DFT results

| crystal | space group | method | K$_0$ [GPa] |
|---|---|---|---|
| Y$_3$BiO$_3$ | C2/m | r2SCAN | 103 |